[r2SCAN0] SnZnSe2 in No. 160: calculated band gap = 1.79 eV